Simulation summary

A Ga atom (neighbours O at 1.86, 1.91, 1.93 and 1.98 Å; H at 1.80 Å; nearest metal Ga at 2.74 Å; 1.8 Å from the defect) at an O vacancy holding two H (charge +2; as one H on metal and a hydroxyl; the missing O was bonded to 1 In and 2 Ga; nearest metals Ga at 1.8 Å, Ga at 1.9 Å, In at 2.3 Å, Ga at 3.1 Å and Ga at 3.3 Å) in non-crystalline In-Ga oxide of metal composition In:Ga = 1:5 was studied in DFT-r2SCAN (remark: such values missed their lab check; a learned potential made the glass), where its quadrupole coupling C_Q of ⁷¹Ga equals 21.7 MHz and its field-gradient asymmetry η equals 0.16.
Within HSE06 on r²SCAN geometries, a Ga atom (bonded to 4 O; 2.98 Å from the defect) at interstitial H (charge -1; as H on metal; nearest metals In at 1.7 Å, In at 2.3 Å, Ga at 3.0 Å, In at 3.1 Å and Ga at 3.1 Å) in non-crystalline In-Ga oxide of metal composition In:Ga = 1:2 (remark: such values missed their lab check; a learned potential made the glass; usually not the lowest form at this charge) is found to have a quadrupole coupling C_Q of ⁷¹Ga of -24.0 MHz.
A Ga atom (bonded to 4 O; 3.54 Å from the defect) at interstitial H (charge +1; as a hydroxyl; nearest metals Ga at 2.4 Å, Ga at 2.4 Å, Ga at 2.8 Å, Ga at 3.0 Å and Ga at 3.3 Å) in amorphous-phase Ga2O3 was studied in DFT-r2SCAN (remark: such values missed their lab check; a learned potential made the glass), where its quadrupole coupling C_Q of ⁷¹Ga equals -13.9 MHz and its field-gradient asymmetry η equals 0.72.
A Ga atom (bonded to 5 O at 1.87 to 2.02 Å) in non-crystalline In-Ga oxide of metal composition In:Ga = 1:1 (defect-free, quenched sample 5) was studied in HSE06 on r²SCAN geometries (remark: such values missed their lab check; a learned potential made the glass), where its quadrupole coupling C_Q of ⁷¹Ga equals -15.1 MHz.
A Ga atom (bonded to 4 O; 3.73 Å from the defect) at interstitial H (charge +1; as a hydroxyl; nearest metals Ga at 2.3 Å, Ga at 2.4 Å, Zn at 2.5 Å, Zn at 2.6 Å and Ga at 3.1 Å) in amorphous indium gallium zinc oxide with an atomic ratio of In:Ga:Zn = 1:4:1 was studied in LAK on r²SCAN geometries (remark: such values missed their lab check; a learned potential made the glass), where its quadrupole coupling C_Q of ⁷¹Ga equals -11.8 MHz.
A Ga atom (bonded to 5 O at 1.91 to 2.05 Å) in amorphous Ga-Zn oxide (Ga:Zn = 5:1) (defect-free, quenched sample 3) was studied in HSE06 on r²SCAN geometries (remark: such values missed their lab check; a learned potential made the glass), where its quadrupole coupling C_Q of ⁷¹Ga equals 13.6 MHz.
A Ga atom (bonded to 4 O; 3.89 Å from the defect) at interstitial H (charge -1; as H on metal; nearest metals Zn at 1.6 Å, Zn at 1.7 Å, Ga at 3.2 Å, Ga at 3.2 Å and Ga at 3.5 Å) in amorphous Ga-Zn oxide (Ga:Zn = 1:1) was studied in HSE06 on r²SCAN geometries (remark: such values missed their lab check; a learned potential made the glass; usually not the lowest form at this charge; includes a lasting rearrangement of the glass), where its quadrupole coupling C_Q of ⁷¹Ga equals 16.3 MHz.
A Ga atom (bonded to 5 O; to 4 O without the defect; 2.52 Å from the defect) at interstitial H (charge +1; as a hydroxyl; nearest metals Ga at 2.5 Å, In at 2.6 Å, In at 2.8 Å, In at 2.8 Å and In at 3.1 Å) in amorphous indium gallium zinc oxide with an atomic ratio of In:Ga:Zn = 2:3:1 was studied in HSE06 on r²SCAN geometries (remark: such values missed their lab check; a learned potential made the glass), where its quadrupole coupling C_Q of ⁷¹Ga equals -24.2 MHz.